Task: estimate the DD-RSH-CAM result for the B_i defect in 3R-MoS2 (space group R3m) (remark: a lower state may be missing; a charge may not be stable; this method missed its lab check on levels).
Answer: ZPL (e⁻ capture at q = 0) 0.80 eV, Franck–Condon relaxation energy on electron trapping by the 0 charge state 0.05 eV, emission maximum assuming radiative electron capture by a center of charge 0 0.75 eV and FWHM at 300 K of the luminescence from electron capture by a centre of charge 0 0.12 eV

Task: estimate the DD-RSH-CAM result for the Ti_Si defect in 4H-SiC (lattice site of multiplicity 2 and Wyckoff letter a, bonded to 4 C, bond lengths averaging 1.88 Å) (remark: this method missed its lab check on levels).
Answer: ZPL energy for hole capture by the -1 charge state 3.02 eV, lattice relaxation energy for hole capture by the -1 charge state 0.46 eV, average phonon energy ⟨ħω⟩ for hole trapping at a defect of charge -1 93 meV, lower-bound estimate of the Huang–Rhys parameter S for hole trapping in charge state -1 4.9, classical nonradiative hole-trapping barrier (defect charge -1 before capture) 3.60 eV and peak emission energy E_em for hole capture at charge -1 (if radiative) 2.57 eV

Q: What does HSE06 give for the Cu_Cd defect in cubic CdTe (remark: this method missed its lab check on levels)?
A: The ZPL (e⁻ capture at q = 0) is 1.33 eV, the Franck–Condon relaxation energy on electron trapping by the 0 charge state is 0.13 eV, the emission maximum assuming radiative electron capture by a center of charge 0 is 1.20 eV and the FWHM at 300 K of the luminescence from electron capture by a centre of charge 0 is 0.19 eV.

Task: estimate the HSE06 result for the Cd_Al defect in monoclinic GaAl7N8 (space group Cm) (ordered-alloy cell, site 2a, N coordination number 4, mean interatomic distance to these N atoms 1.90 Å) (remark: a lower state may be missing; not checked against measurements).
Answer: ZPL (e⁻ capture at q = 0) 4.30 eV, Franck–Condon relaxation energy on electron trapping by the 0 charge state 0.55 eV, mean phonon energy ħω for electron capture at q = 0 77 meV, lower bound on the HR factor for electron capture at charge 0 7.2, classical CC-diagram barrier to nonradiative electron trapping by a defect of charge 0 6.33 eV and emission maximum assuming radiative electron capture by a center of charge 0 3.75 eV

Task: estimate the r²SCAN+rVV10 with HSE06 band edges result for the Ti_W defect in 2H-WSe2 (remark: this method missed its lab check on levels).
Answer: ZPL energy for hole capture by the -2 charge state 0.81 eV, lattice relaxation energy for hole capture by the -2 charge state 0.01 eV and FWHM at 300 K of the luminescence from hole capture by a centre of charge -2 0.06 eV

Q: What does HSE06 give for Fe on Ti's site in tetragonal BaTiO3 (space group P4mm) (remark: the perfect host is probably unstable at 0 K; this method missed its lab check on levels)?
A: The ZPL energy for hole capture by the -2 charge state is 2.51 eV, the lattice relaxation energy for hole capture by the -2 charge state is 0.92 eV, the average phonon energy ⟨ħω⟩ for hole trapping at a defect of charge -2 is 78 meV, the lower-bound estimate of the Huang–Rhys parameter S for hole trapping in charge state -2 is 11.9, the classical nonradiative hole-trapping barrier (defect charge -2 before capture) is 0.68 eV and the peak emission energy E_em for hole capture at charge -2 (if radiative) is 1.59 eV.

Task: estimate the DD-RSH-CAM result for the C_Ge defect in argutite (GeO2).
Answer: ZPL (e⁻ capture at q = +1) 3.30 eV, Franck–Condon relaxation energy on electron trapping by the +1 charge state 1.41 eV, mean phonon energy ħω for electron capture at q = +1 75 meV, lower bound on the HR factor for electron capture at charge +1 18.7, classical CC-diagram barrier to nonradiative electron trapping by a defect of charge +1 0.63 eV and emission maximum assuming radiative electron capture by a center of charge +1 1.89 eV

Q: What does HSE06 give for C on Mo's site in 2H-MoSe2 (space group P63/mmc) (remark: a charge may not be stable)?
A: The ZPL (e⁻ capture at q = 0) is 1.06 eV, the Franck–Condon relaxation energy on electron trapping by the 0 charge state is 0.16 eV, the mean phonon energy ħω for electron capture at q = 0 is 18 meV, the classical CC-diagram barrier to nonradiative electron trapping by a defect of charge 0 is 1.29 eV, the emission maximum assuming radiative electron capture by a center of charge 0 is 0.90 eV and the FWHM at 300 K of the luminescence from electron capture by a centre of charge 0 is 0.22 eV.